Na2CaPbCl6 (space group R3), S substituting for Cl (site 2 of 2), 1 in 18
functional: PBEsol
theoretical max. energy gap near E_F: 3.456 eV
theoretical energy of the lowest unoccupied state relative to the highest occupied state: 0.367 eV